DFT results

We ran r2SCAN on CdGa4Sb4Te [R3m] (on the lattice of CdGa4Bi4Te) and found that its average distance from each atom to its closest neighbor is 2.744 Å and its average distance from the Sb site to its 4 nearest neighbors is 2.754 Å.

We ran r2SCAN on ordered Cd$_{0.75}$Zn$_{0.25}$O [Pm, No. 6] (+5.4% shear, axes [001] and [010]) and found that its average distance from each atom to its closest neighbor is 2.078 Å, its min. O–1NN distance is 1.958 Å and its largest O–ligand distance in the first coordination shell is 2.233 Å.

We ran PBEsol on BiBa$_{4}$As$_{3}$O$_{10}$ [P1, No. 1] (at the lattice parameters of Ba$_{4}$BiSb$_{3}$O$_{10}$) and found that its average distance from each atom to its closest neighbor is 2.019 Å and its mean first-shell distance at the As site is 1.922 Å.

When AgIrTi$_{2}$ [P4/mmm, No. 123] (at the lattice parameters of Sc$_{2}$IrAg) is calculated with r2SCAN, the average distance from each atom to its closest neighbor is 2.857 Å and the average distance from the Ti site to its 8 nearest neighbors is 2.857 Å.

When AlNb [P2$_{1}$3, No. 198] (at the lattice parameters of NbSn) is calculated with r2SCAN, the average distance from each atom to its closest neighbor is 2.828 Å and the average distance from the Al site to its 13 nearest neighbors is 3.125 Å.

We ran r2SCAN on AlGa$_{2}$BN$_{4}$ [P$\bar{4}$2m, No. 111] (ε$_{biax}$ = +1.5% in the (001) plane, all other strains zero) and found that its average distance from each atom to its closest neighbor is 1.766 Å, its min. B–1NN distance is 1.664 Å and its largest B–ligand distance in the first coordination shell is 1.664 Å.

When NbPt [Pmma] (+1.8% shear strain between [010] and [001]) is calculated with r2SCAN, the average distance from each atom to its closest neighbor is 2.787 Å, the min. Pt–1NN distance is 2.787 Å and the largest Pt–ligand distance in the first coordination shell is 2.932 Å.

We ran r2SCAN on In$_{2}$Mg$_{2}$O$_{5}$ [R3m, No. 160] (+3% strain along [0001], no Poisson relaxation) and found that its average distance from each atom to its closest neighbor is 2.040 Å, its min. Mg–1NN distance is 1.995 Å and its largest Mg–ligand distance in the first coordination shell is 2.071 Å.

When Al$_{5}$Ti$_{3}$ [Pmm2, No. 25] (at the lattice parameters of Cu$_{3}$Al$_{5}$) is calculated with PBEsol, the average distance from each atom to its closest neighbor is 2.634 Å and the average distance from the Ti site to its 12 nearest neighbors is 2.698 Å.

We ran r2SCAN on ordered In$_{0.8}$Ga$_{0.2}$P$_{0.2}$As$_{0.8}$ [Imm2, No. 44] (-2.4% strain along [010], no Poisson relaxation) and found that its average distance from each atom to its closest neighbor is 2.550 Å, its min. In–1NN distance is 2.547 Å and its largest In–ligand distance in the first coordination shell is 2.616 Å.

We ran r2SCAN on Ir$_{3}$RuSr$_{8}$ [Pm$\bar{3}$m, No. 221] (+2% strain along [111], no Poisson relaxation) and found that its average distance from each atom to its closest neighbor is 3.133 Å, its min. Ru–1NN distance is 3.142 Å and its largest Ru–ligand distance in the first coordination shell is 3.203 Å.

When alpha-GaAgO$_{2}$ [R$\bar{3}$m, No. 166] (-3% strain along [0001], no Poisson relaxation) is calculated with r2SCAN, the average distance from each atom to its closest neighbor is 1.996 Å, the min. Ag–1NN distance is 2.042 Å and the largest Ag–ligand distance in the first coordination shell is 2.042 Å.